Simulation summary

1. tetragonal BaTiO3 (P4mm), H in an interstitial position: DD-RSH-CAM (remark: the perfect host is probably unstable at 0 K; a lower state may be missing; this method missed its lab check) highest stable charge 1 e, lowest stable charge 0.00 e
2. alpha-As2Se3, O in an interstitial position: DFT-HSE06 (remark: a further charge may be stable; a lower state may be missing; this method missed its lab check) highest stable charge 0.00 e, lowest stable charge -2 e
3. ZnInGaO4 (R3m), substitutional K on the In site: DFT-HSE06 (remark: a further charge may be stable) highest stable charge 0.00 e, lowest stable charge -2 e
4. 2H-WSe2 (P63/mmc), Cu in an interstitial position: r2SCAN+rVV10 with HSE06 band edges (remark: a lower state may be missing) highest stable charge 1 e, lowest stable charge 0.00 e
5. anatase TiO2, Al in an interstitial position: DFT-HSE06 (remark: a lower state may be missing; a further charge may be stable; this method missed its lab check) highest stable charge 3 e, lowest stable charge 0.00 e
6. trigonal YOF, Ta in an interstitial position: r2SCAN with HSE06 band edges (remark: a lower state may be missing; a further charge may be stable) highest stable charge 5 e, lowest stable charge 0.00 e
7. zinc atom replacing tungsten in a free-standing 2H-WS2 monolayer: DFT-HSE06 highest stable charge 1 e, lowest stable charge -1 e
8. ordered PbZr0.5Ti0.5O3 (R3m), N in an interstitial position: DFT-HSE06 (remark: a lower state may be missing; a further charge may be stable; this method missed its lab check) highest stable charge 3 e
9. zinc-blende CdS (F-43m), interstitial Mg: DFT-HSE06 (remark: a further charge may be stable; a lower state may be missing; this method missed its lab check) highest stable charge 2 e, lowest stable charge 0.00 e
10. B4C (Cm), Cu in an interstitial position: DFT-HSE06 (remark: a lower state may be missing; a further charge may be stable; this method missed its lab check) highest stable charge 1 e, lowest stable charge -1 e
11. ordered Hf0.5Zr0.5O2 (P21), substitutional As on the Zr site, an ordered alloy: r2SCAN with HSE06 band edges (remark: this method missed its lab check) highest stable charge 1 e, lowest stable charge -1 e
12. B3 AlSb, substitutional Si on the Sb site: DD-RSH-CAM (remark: this method missed its lab check) highest stable charge 0.00 e, lowest stable charge -1 e
13. B-Ta2O5, substitutional P on the O site, on the 8f site with 2 Ta neighbours at a mean 1.92 Å: r2SCAN with HSE06 band edges (remark: a lower state may be missing; this method missed its lab check) highest stable charge 7 e, lowest stable charge -1 e
14. cubic Y2O3, substitutional W on the Y site, on the 8a site with 6 O neighbours at a mean 2.28 Å: DD-RSH-CAM highest stable charge 3 e
15. zincblende GaSb (F-43m), substitutional La on the Ga site: r2SCAN+rVV10 with HSE06 band edges (remark: a charge may not be stable) highest stable charge 2 e, lowest stable charge 0.00 e
16. sapphire (Al2O3), substitutional Li on the Al site: DFT-HSE06 highest stable charge 1 e, lowest stable charge -2 e
17. cubic ZnTe, Si in an interstitial position: DFT-HSE06 (remark: a lower state may be missing; a further charge may be stable; this method missed its lab check) highest stable charge 2 e
18. monoclinic HfO2 (P21/c), Ag in an interstitial position: DD-RSH-CAM (remark: a further charge may be stable; a lower state may be missing; the carriers may be the host's own; this method missed its lab check) highest stable charge 3 e, lowest stable charge -1 e
19. rutile SnO2, substitutional Br on the O site: DD-RSH-CAM (remark: a further charge may be stable; this method missed its lab check) highest stable charge 1 e, lowest stable charge 0.00 e
20. wurtzite AlN (P63mc), Sb on Al's site: DFT-HSE06 (remark: a further charge may be stable) highest stable charge 2 e, lowest stable charge -2 e
21. zincblende BP, substitutional Sn on the B site: DFT-HSE06 (remark: a further charge may be stable; this method missed its lab check) highest stable charge 1 e, lowest stable charge 0.00 e
22. zincblende AlP (F-43m), O in an interstitial position: r2SCAN with HSE06 band edges (remark: a further charge may be stable; a lower state may be missing) highest stable charge 0.00 e, lowest stable charge -2 e
23. α-AlF3, Mg in an interstitial position: r2SCAN with HSE06 band edges (remark: a further charge may be stable; a lower state may be missing) highest stable charge 2 e
24. zincblende InP, substitutional Sn on the In site: DFT-HSE06 (remark: this method missed its lab check) highest stable charge 1 e, lowest stable charge 0.00 e
25. bixbyite In2O3 (Ia-3), interstitial Li: r2SCAN with HSE06 band edges (remark: a lower state may be missing) highest stable charge 1 e, lowest stable charge 0.00 e
26. CuAu-ordered Ga0.5Al0.5As (P-4m2), substitutional Si on the Ga site, an ordered alloy: r2SCAN with HSE06 band edges (remark: this method missed its lab check) highest stable charge 1 e, lowest stable charge 0.00 e
27. monoclinic Ga2O3, substitutional W on the Ga site, on the 4i site with 6 O neighbours at a mean 2.00 Å: r2SCAN with HSE06 band edges highest stable charge 3 e, lowest stable charge 0.00 e
28. molybdenite (MoS2) (P63/mmc), Au in an interstitial position: r2SCAN+rVV10 with HSE06 band edges (remark: a lower state may be missing; a further charge may be stable) highest stable charge 1 e, lowest stable charge -1 e
29. 3C-SiC (F-43m), Ru on C's site: r2SCAN with HSE06 band edges (remark: a further charge may be stable) highest stable charge 2 e, lowest stable charge 0.00 e
30. cubic BN, Mo in an interstitial position: DFT-HSE06 (remark: a lower state may be missing; this method missed its lab check) highest stable charge 3 e, lowest stable charge -2 e
31. diamond cubic Si (Fd-3m), Re on Si's site: r2SCAN with HSE06 band edges highest stable charge 1 e, lowest stable charge -1 e
32. ZrO2 (Pca21), Cd on Zr's site: r2SCAN with HSE06 band edges (remark: a further charge may be stable) highest stable charge 0.00 e, lowest stable charge -2 e